Simulation summary

| Compound | Symmetry | Method | Cohesive energy in the random-phase approximation [eV atom⁻¹] | Random-phase-approximation (RPA) formation energy [eV atom⁻¹] |
|---|---|---|---|---|
| C<sub>5</sub>H<sub>11</sub>PN<sub>2</sub>F<sub>4</sub> | P-1 | the RPA on formation and cohesion (on r2SCAN's orbitals) | 3.97 | -0.62 |